Simulation summary

According to DFT-PBEsol, Mg2Zn3SSe4 (space group R3m) (+1.6% biaxial strain in the (10-10) plane) has an E(ε) − E(0) of 3.586 meV atom⁻¹ and a mean in-plane stress (negative in compression) of 1.538 GPa.

According to MS1, rhombohedral LaAlO3 (space group R-3c, no. 167) (-1.6% axial strain in the [0001] direction) has an E(ε) − E(0) of 3.519 meV atom⁻¹ and a σ_uniaxial (tensile > 0) of -6.178 GPa.

According to DFT-PBEsol, CsRb2InBr3Cl (space group Pm, no. 6) (ε_biax = +1.6% in the (001) plane, all other strains zero) has an E(ε) − E(0) of 1.872 meV atom⁻¹ and a mean in-plane stress (negative in compression) of 0.460 GPa.

According to PET-MAD-S 1.6 (machine-learned potential), zircon-type HfSiO4 ([110]–[001] shear strain: +1.5%) has an E(ε) − E(0) of 0.867 meV atom⁻¹ and a stress in shear of 1.722 GPa.

According to PET-MAD-S 1.6 (machine-learned potential), orthorhombic PtSi ([010]–[100] shear strain: +2.25%) has an E(ε) − E(0) of 0.772 meV atom⁻¹ and a stress in shear of 0.705 GPa.

According to r²SCAN+rVV10, ordered Cd0.4Hg0.4Zn0.2S (space group I-4m2, no. 119) ((001)-plane biaxial strain: -1.5%) has an E(ε) − E(0) of 1.685 meV atom⁻¹ and a mean in-plane stress (negative in compression) of -0.763 GPa.

At the r²SCAN+D3(BJ) level, Li2H4O2BrI (space group Pmm2, no. 25) (+1% axial strain in the [001] direction) shows an E(ε) − E(0) of 0.145 meV atom⁻¹ and a σ_uniaxial (tensile > 0) of 0.340 GPa.

According to DFT-r2SCAN, CsRbCaH4 (space group I4mm, no. 107) ([100]–[001] shear strain: +1.5%) has an E(ε) − E(0) of 0.124 meV atom⁻¹ and a stress in shear of 0.118 GPa.